{"compound": "monoclinic ZrNbSi2", "space_group": "P21/m, No. 11", "method": "DFT-r2SCAN", "average of the 7 shortest interatomic distances from the Nb site [Å]": 2.701}
{"compound": "monoclinic Zr2NbTiSi4", "space_group": "Pm, No. 6", "method": "DFT-r2SCAN", "average of the 7 shortest interatomic distances from the Nb site [Å]": 2.708}
{"compound": "monoclinic NbTiMo2Si4", "space_group": "Pm, No. 6", "method": "DFT-r2SCAN", "average of the 7 shortest interatomic distances from the Nb site [Å]": 2.634}